DFT results

| compound | symmetry | system | functional | result |
|---|---|---|---|---|
| rock-salt HfN | Fm-3m | +3% biaxial strain in the (001) plane, other dimensions held | PBEsol | (ρλ)_ab 6.962 10⁻¹⁶ Ω m²; ρλ along the c-axis 6.595 10⁻¹⁶ Ω m²; strain-induced change in total energy 42.05 meV/atom; mean in-plane stress σ_∥ (positive = tensile) 18.22 GPa |
| NbRuPtCu | P4mm | in the unit cell of NbRuPtAl | PBEsol | (ρλ)_ab 6.331 10⁻¹⁶ Ω m²; ρλ along the c-axis 12.99 10⁻¹⁶ Ω m² |
| body-centered tetragonal In | - | - | WC | (ρλ)_ab 6.714 10⁻¹⁶ Ω m²; ρλ along the c-axis 7.533 10⁻¹⁶ Ω m² |
| YGa2 | P6/mmm | biaxially strained by +3.6% in the (0001) plane, cell otherwise fixed | PBEsol | (ρλ)_ab 13.28 10⁻¹⁶ Ω m²; ρλ along the c-axis 20.77 10⁻¹⁶ Ω m²; strain-induced change in total energy 36.65 meV/atom; mean in-plane stress σ_∥ (positive = tensile) 7.120 GPa |
| hexagonal WC | P-6m2 | -1.2% uniaxial strain along [0001] | PBEsol | (ρλ)_ab 21.03 10⁻¹⁶ Ω m²; ρλ along the c-axis 29.53 10⁻¹⁶ Ω m²; strain-induced change in total energy 4.362 meV/atom; applied uniaxial stress (σ > 0 for tension) -11.46 GPa |
| TaMo2 | I4/mmm | in the unit cell of TaNi2 | PBEsol | (ρλ)_ab 5.114 10⁻¹⁶ Ω m²; ρλ along the c-axis 4.729 10⁻¹⁶ Ω m² |
| WTiC | R3m | - | PBEsol | (ρλ)_ab 13.46 10⁻¹⁶ Ω m²; ρλ along the c-axis 12.67 10⁻¹⁶ Ω m² |
| beta-Sn | I41/amd | - | PBE | (ρλ)_ab 7.875 10⁻¹⁶ Ω m²; ρλ along the c-axis 9.489 10⁻¹⁶ Ω m² |
| NiSi2 | Fm-3m | -2.25% uniaxial strain along [001], other dimensions held | PBEsol | (ρλ)_ab 12.77 10⁻¹⁶ Ω m²; ρλ along the c-axis 14.56 10⁻¹⁶ Ω m²; strain-induced change in total energy 4.205 meV/atom; applied uniaxial stress (σ > 0 for tension) -4.705 GPa |
| Pd2CuSb | P3m1 | - | r²SCAN | (ρλ)_ab 11.79 10⁻¹⁶ Ω m²; ρλ along the c-axis 22.49 10⁻¹⁶ Ω m² |
| γ-MoC | - | - | PBE | (ρλ)_ab 15.56 10⁻¹⁶ Ω m²; ρλ along the c-axis 18.96 10⁻¹⁶ Ω m² |
| gamma-TiAl | P4/mmm | +3% biaxial strain in the (001) plane, other dimensions held | PBEsol | (ρλ)_ab 8.470 10⁻¹⁶ Ω m²; ρλ along the c-axis 10.61 10⁻¹⁶ Ω m²; mean in-plane stress σ_∥ (positive = tensile) 7.112 GPa |
| AuIn2 | Fm-3m | +1.6% biaxial strain in the (001) plane, other dimensions held | PBEsol | (ρλ)_ab 11.52 10⁻¹⁶ Ω m²; ρλ along the c-axis 11.80 10⁻¹⁶ Ω m²; strain-induced change in total energy 4.853 meV/atom; mean in-plane stress σ_∥ (positive = tensile) 2.140 GPa |
| AlB2-type YB2 | - | - | PBEsol | (ρλ)_ab 10.12 10⁻¹⁶ Ω m²; ρλ along the c-axis 14.04 10⁻¹⁶ Ω m² |
| Zr2Ag | I4/mmm | biaxially strained by +1.5% in the (001) plane, cell otherwise fixed | PBEsol | (ρλ)_ab 16.86 10⁻¹⁶ Ω m²; ρλ along the c-axis 14.05 10⁻¹⁶ Ω m²; strain-induced change in total energy 6.237 meV/atom; mean in-plane stress σ_∥ (positive = tensile) 3.240 GPa |
| hcp Mg | P63/mmc | +1.5% biaxial strain in the (0001) plane | PBEsol | (ρλ)_ab 9.679 10⁻¹⁶ Ω m²; ρλ along the c-axis 9.155 10⁻¹⁶ Ω m²; mean in-plane stress σ_∥ (positive = tensile) 1.161 GPa |
| Nb2CN | P4/mmm | - | PBEsol | (ρλ)_ab 5.836 10⁻¹⁶ Ω m²; ρλ along the c-axis 5.614 10⁻¹⁶ Ω m² |
| Cu | Fm-3m | +2.25% biaxial strain in the (001) plane | r²SCAN | (ρλ)_ab 6.596 10⁻¹⁶ Ω m²; ρλ along the c-axis 6.726 10⁻¹⁶ Ω m²; strain-induced change in total energy 3.286 meV/atom; mean in-plane stress σ_∥ (positive = tensile) 1.975 GPa |
| LaRu2 | P6/mmm | - | r²SCAN | (ρλ)_ab 10.39 10⁻¹⁶ Ω m²; ρλ along the c-axis 25.15 10⁻¹⁶ Ω m² |
| W | - | (111)-plane biaxial strain: -2% | LDA | (ρλ)_ab 7.093 10⁻¹⁶ Ω m²; ρλ along the c-axis 7.031 10⁻¹⁶ Ω m²; strain-induced change in total energy 21.59 meV/atom; mean in-plane stress σ_∥ (positive = tensile) -11.50 GPa |
| hexagonal close-packed Tc | - | - | WC | (ρλ)_ab 5.495 10⁻¹⁶ Ω m²; ρλ along the c-axis 3.801 10⁻¹⁶ Ω m² |
| MoP | P-6m2 | - | r²SCAN | (ρλ)_ab 12.86 10⁻¹⁶ Ω m²; ρλ along the c-axis 9.096 10⁻¹⁶ Ω m² |
| Ta2MoN3 | P-6m2 | - | PBEsol | (ρλ)_ab 10.79 10⁻¹⁶ Ω m²; ρλ along the c-axis 16.25 10⁻¹⁶ Ω m²; ν_H 0.262; longitudinal acoustic velocity (polycrystalline average) 6.929 km s⁻¹; polycrystalline transverse sound velocity 3.935 km s⁻¹; Debye temperature from elastic constants 596.6 K |
| TiMo2 | I4/mmm | on the lattice of WMo2 | PBEsol | (ρλ)_ab 5.954 10⁻¹⁶ Ω m²; ρλ along the c-axis 13.17 10⁻¹⁶ Ω m² |
| TaZr2C2N | P3m1 | - | r²SCAN | (ρλ)_ab 11.39 10⁻¹⁶ Ω m²; ρλ along the c-axis 16.67 10⁻¹⁶ Ω m²; ν_H 0.224; longitudinal acoustic velocity (polycrystalline average) 7.409 km s⁻¹; polycrystalline transverse sound velocity 4.418 km s⁻¹; Debye temperature from elastic constants 633.8 K |
| hexagonal close-packed Re | - | - | PBEsol | (ρλ)_ab 6.877 10⁻¹⁶ Ω m²; ρλ along the c-axis 4.475 10⁻¹⁶ Ω m² |
| Zr2HfCN2 | I4/mmm | - | r²SCAN | (ρλ)_ab 9.034 10⁻¹⁶ Ω m²; ρλ along the c-axis 13.72 10⁻¹⁶ Ω m²; ν_H 0.212; longitudinal acoustic velocity (polycrystalline average) 7.434 km s⁻¹; polycrystalline transverse sound velocity 4.492 km s⁻¹; Debye temperature from elastic constants 641.9 K |
| Ag2CuAl | P3m1 | - | r²SCAN | (ρλ)_ab 9.749 10⁻¹⁶ Ω m²; ρλ along the c-axis 12.68 10⁻¹⁶ Ω m² |
| ZrNbCN | P3m1 | on the lattice of VNbCN | PBEsol | (ρλ)_ab 19.33 10⁻¹⁶ Ω m²; ρλ along the c-axis 11.59 10⁻¹⁶ Ω m² |
| TaNb3 | P4/mmm | - | r²SCAN | (ρλ)_ab 4.473 10⁻¹⁶ Ω m²; ρλ along the c-axis 4.259 10⁻¹⁶ Ω m² |
| RuAl | P3m1 | - | r²SCAN | (ρλ)_ab 10.78 10⁻¹⁶ Ω m²; ρλ along the c-axis 23.34 10⁻¹⁶ Ω m² |
| HfMoN2 | P-6m2 | - | r²SCAN | (ρλ)_ab 36.12 10⁻¹⁶ Ω m²; ρλ along the c-axis 111.0 10⁻¹⁶ Ω m² |